First-principles data

indium(III) phosphide (space group F-43m), P-site Bi at the 30° In-core Shockley partial, Burgers vector 1/6⟨112⟩, line along ⟨110⟩, glide plane (111), core structure: glide set, with its core atoms paired along the line, one defect per 16.7 Å of line by DFT (r2SCAN) => nearest-neighbor distance of Bi in bulk, q = 0 2.80 Å, Lowdin charge of Bi, bulk defect in charge state 0 -0.04 e, relaxation volume in the bulk, charge state 0 20.3 Å3